Simulation summary

1. tetragonal GeO2, substitutional hafnium impurity at the germanium site, neutral, 1e20 defects/cm³: HSE06 (partly with r²SCAN force constants) + T-matrix and Boltzmann transport (remark: the same calculation in r2SCAN missed its lab check) defect contribution to the mean phonon scattering rate at 1.5 THz 1.5 ns⁻¹, defect contribution to the mean phonon scattering rate at 2 THz 120 ns⁻¹, defect contribution to the mean phonon scattering rate at 3 THz 33 ns⁻¹, defect contribution to the mean phonon scattering rate at 4 THz 130 ns⁻¹, defect contribution to the mean phonon scattering rate at 6 THz 69 ns⁻¹, defect contribution to the mean phonon scattering rate at 8 THz 70 ns⁻¹
2. freestanding (001)-oriented Hf0.5Zr0.5O2 thin film 3 cation layers thick, cut from the ferroelectric orthorhombic Pca2_1 phase, polar axis c, Hf and Zr in alternate planes, bare: one-shot HSE06 on r²SCAN+rVV10 orbitals and geometries (remark: not checked against measurements; it may have no barrier to the lower form; only metastable; the k-mesh can miss a band edge) depth of the bulk conduction band minimum below the vacuum level of the positive polar face 1.24 eV, electron affinity from the bulk CBM at the negative polar surface 3.62 eV
3. am-InGaZnO4, O atom (bonded to 2 In, 1 Ga and 1 Zn; 3.46 Å from the defect) at an O vacancy (charge 0; the missing O was bonded to 1 Ga and 3 Zn; nearest metals Zn at 1.7 Å, Zn at 1.8 Å, Ga at 1.8 Å, Zn at 2.6 Å and In at 3.4 Å): LAK on r²SCAN geometries (remark: such values missed their lab check; a learned potential made the glass) ¹⁷O quadrupolar coupling constant C_Q 2.90 MHz
4. the gas-phase dissociation MoCp(OMe) → Mo(OMe) + Cp: B2GP-PLYP-D3(BJ)//ωB97X-D3(BJ) (remark: not checked against measurements) bond dissociation energy D_0 4.48 eV
5. Ru(0001) with one fcc-bound H atom per top-layer Ru atom, N atom (in NH3; bonded to 3 H, and to Ru of the surface) of reacted NH2 (turned into NH3 (with H from the slab, on Ru)), coverage 0.99 per nm²: r²SCAN ΔSCF on r²SCAN+rVV10 geometries (remark: other products may be lower) N 1s core-level binding energy (CLBE, Fermi-level reference, aligned to one measured peak) 399.97 eV
6. Ta substituting for Al at the (101)[010] symmetric tilt grain boundary in θ-CuAl2, 1.08 solute atoms per nm²: r²SCAN (remark: a lower structure of the clean boundary exists) d_min(Ta-Al) 2.72 angstrom, d_min(Ta-Cu) 2.78 angstrom, Δδ_n (normal expansion, relative to clean GB) 0.02 angstrom
7. cadmium grain-boundary diffusion along the CSL Σ5 (210)[001] symmetric tilt boundary in face-centred cubic copper: RPBE (remark: the same calculation in r2SCAN missed its lab check; may depend on the cell's width) segregation energy referenced to the solute's lowest-energy site in bulk Cu (negative values favor segregation) -0.75 eV
8. gas-phase reaction SiCl(CH3)3 + SiF(OSiH3)3 → SiF(CH3)3 + SiCl(OSiH3)3, second reactant: a molecular model of a fluoride; surface modeled: silica: ωB97M-V//ωB97X-D3(BJ) (remark: not checked against measurements) activation enthalpy ΔH‡ at 298 K for the singlet pathway from isolated reactants 142.1 kJ mol⁻¹
9. gaseous TaO2Cl, name: chlorodioxotantalum: r²SCAN-D4//ωB97X-D3(BJ) (remark: not checked against measurements) vertical ionisation energy (VIE) 10.51 eV, adiabatic ionization potential 10.25 eV, vertical first electron affinity 2.64 eV, AEA 2.76 eV, vertical photodetachment energy of the anion 3.01 eV
10. α-Al2O3 (R-3c), nitrogen interstitial defect, charge +3: r²SCAN (remark: such values missed their lab check; metastable, as the same atoms form a lower defect) O 1s binding energy shift from the defect-free crystal in the initial-state approximation, for one atom 1.4 Å from the defect centre (lower value of 2 site types at this distance) 4.52 eV, initial-state O 1s core-level binding energy shift relative to the pristine crystal for an atom 1.4 Å from the defect center (higher value of 2 inequivalent site types at that distance) 4.59 eV, O 1s E_B(defective) − E_B(pristine) in the initial-state picture for an atom 1.5 Å from the defect centre 4.55 eV, ΔE_B(O 1s) relative to the perfect crystal (initial state, mean of 2 atoms 2.4 Å from the defect centre) 1.14 eV, O 1s E_B(defective) − E_B(pristine) in the initial-state picture for an atom 2.5 Å from the defect centre 1.11 eV, O 1s E_B(defective) − E_B(pristine) in the initial-state picture for an atom 2.8 Å from the defect centre 1.34 eV
11. monoclinic HfO2 (P21/c), B on Hf's site, charge 0, spin 1/2, about C1 symmetry, nucleus: O with 3 Hf at 2.08 to 2.19 Å and 1 O at 2.19 Å, 2.19 Å from the atom with the most spin: HSE smallest-magnitude principal value of the ¹⁷O hyperfine tensor -6.30 MHz, principal component of A(¹⁷O) with the second-largest magnitude -7.18 MHz, oxygen-17 hyperfine interaction tensor eigenvalue farthest from zero -158 MHz, core contribution to the ¹⁷O Fermi contact term 43.1 MHz
12. the reaction HCOOH* + Cl* → HCOO* + HCl* on Mo(110): optB88-vdW//rev-vdW-DF2 (remark: the same calculation in rev-vdW-DF2 missed its lab check) E_TS − E_IS, with the reactants adsorbed separately as the initial state 1.41 eV
13. GeH2 adsorbed on α-cristobalite SiO2(101) with 4.9 × 10¹⁴ single silanols per cm², coverage 0.61 per nm², intact: r²SCAN+rVV10 (remark: at best metastable, as a reacted form is lower in r2SCAN+rVV10) energy cost of deforming the surface to its adsorbed geometry 0.31 eV, deformation energy of the adsorbate 0.03 eV, interaction energy of the deformed adsorbate and surface -1.33 eV, non-local van der Waals contribution to the adsorption energy -0.14 eV, adsorption ΔZPE 0.11 eV, top harmonic vibrational wavenumber of the adsorbate 1980 cm-1
14. Si0.5Ge0.5(100)(2×1) at 1 ML H coverage (one H on each dimer atom), reaction Ge-H* + SiHCl3 → Ge-Cl* + SiH2Cl2, 1.22 nm² cell, gas at 10 Pa: transition-state theory on ωB97M-V//r²SCAN+rVV10 (remark: r2SCAN+rVV10 missed its lab check on sticking probabilities; one random arrangement of the alloy) log10 of the site-normalised net rate (s⁻¹) at 150 °C, parallel reactions not considered -14.4, log10 of the site-normalised net rate (s⁻¹) at 250 °C, parallel reactions not considered -11.6, log10 of the site-normalised net rate (s⁻¹) at 350 °C, parallel reactions not considered -9.6, log10 of the site-normalised net rate (s⁻¹) at 450 °C, parallel reactions not considered -8.2
15. hexagonal niobium selenide Nb3Se4 (P6_3/m), r2SCAN structure: PBEsol + Boltzmann transport with a constant mean free path (remark: the same calculation in r2SCAN missed its lab check; the mean Hall coefficient's sign depends on the scattering that is assumed; so anisotropic that a polycrystal's value can lie far from the mean) apparent carrier concentration from the magnitude of the mean Hall coefficient at 295 K 0.342 ×10²² cm⁻³
16. SiO on Si-terminated TaSi2(10-12): r²SCAN+rVV10//rev-vdW-DF2 (remark: the same calculation in rev-vdW-DF2 missed its lab check) energy of adsorption (negative = exothermic) -2.99 eV, E_f [H2O(g)/SiH4(g)/H2(g) reference] -1.23 eV
17. bcc Mo(110) / D022 Al3V(112) junction, listed from the bottom up, matched at 11:3 surface cells, strained by up to 0.7%, each crystal's close-packed rows turned from the last one's by 18°: r²SCAN (remark: an idealized interface) d_⊥ between lower Mo and upper Al3V 2.32 angstrom, shortest cross-interface Mo-Al distance, bottom Mo to top Al3V 2.56 angstrom, shortest cross-interface Mo-V distance, bottom Mo to top Al3V 2.48 angstrom
18. tetragonal zirconium oxide ZrO2 (P4_2/nmc), copper interstitial defect, with the pure elements as reservoirs: rev-vdW-DF2 with HSE06 band edges (remark: a lower state may be missing; not checked against measurements) energy of defect formation with the Fermi level at the gap centre 2.86 eV, most stable charge state with the Fermi level at midgap 1 e
19. wurtzite GaN doped with 33.3% Sc on the cation sites, (0001) film at -2% biaxial strain, one quasi-random Ga32Sc16N48 cell: LDA (remark: not checked against measurements) static relative permittivity ε_r normal to c at constant strain 10.66, static dielectric constant parallel to c at constant strain, ε_∥^S 12.38
20. c-Si, substitutional silver, charge 0, spin 1/2, about Cs symmetry: DD-PBE0 on HSE06 geometries (remark: not the lowest state that a search found; not HSE06's ground state; may be spin-contaminated; sensitive to the k-mesh) sum of Ag atomic spin populations 0.15 electrons, sum of Si atomic spin populations 0.85 electrons
21. TiCl4 adsorbed on bare tetragonal SrTiO3(001), TiO2-ended, coverage 0.83 per nm², reacted: split into Ti (on O and Sr) and 4 × Cl (on Ti), 4 Ti-Cl bonds opened: rev-vdW-DF2//r²SCAN+rVV10 (remark: not checked against measurements; the real surface's reconstruction is left out; other products may be lower) ΔE_ads, reactive, from the gas phase (exothermic < 0) -3.88 eV
22. freestanding (100)-oriented ZrO2 thin film 6 cation layers thick, cut from the ferroelectric orthorhombic Pca2_1 phase, polar axis c, 1×2 cell, bare, doped with 1 Si for Zr per 51 Å² cell, dopants in the second cation layer: one-shot HSE06 on r²SCAN+rVV10 orbitals and geometries (remark: not checked against measurements; includes the doped film's leaving its phase; the k-mesh can miss a band edge) ionization energy (IE) on the side nearer the dopant atoms 8.34 eV, IE (face away from the dopants) 8.40 eV, surface electron affinity on the side of the slab closer to the dopants 3.19 eV, electron affinity χ on the far side of the film 3.24 eV, theoretical VBM–CBM gap (counting any surface states) 5.16 eV
23. wurtzite AlN, substitutional silicon impurity at the nitrogen site, charge -1: HSE Si–Al interatomic distance (3 closest Al neighbours) 2.17 angstrom, Si–Al bond-stretching stiffness for each of the 3 Al atoms closest to Si 16.1 eV/Å², Si–Al distance (4th nearest Al atom) 2.22 angstrom, Si–Al stretching force constant for the 4th nearest Al atom 12.8 eV/Å²
24. rhombohedral lead zirconium titanium oxide Pb2ZrTiO6 (R3m), ruthenium interstitial defect: DD-RSH-CAM (remark: a lower state may be missing; less sure for a partly filled d or f shell; this method missed its lab check) E(5+/4+) - E_VBM 0.84 eV, E_CBM - E(5+/4+) 3.55 eV, E(4+/3+) - E_VBM 1.50 eV, E_CBM - E(4+/3+) 2.88 eV, E(3+/2+) - E_VBM 1.75 eV, E_CBM - E(3+/2+) 2.63 eV